With r2SCAN+rVV10, we obtain for a surface Mo atom (bonded to O and 10 Mo, and to Cl of the adsorbate; 1.1 Å below the adsorbate-free surface's top heavy atom; one of 4 alike) beside reacted Cl2 (split into 2 × Cl (on Mo)) on Mo(110) surface with a 1/2 ML (2×1) oxygen overlayer in threefold sites (coverage 0.89 per nm²) (remark: other products may be lower) a r(Mo-O) of 2.07 Å, a shortest Mo–Mo bond length of 2.57 Å, a d_max(Mo–Mo) of 3.25 Å and an interatomic distance of the Mo-Cl bond (substrate to adsorbate) of 2.65 Å.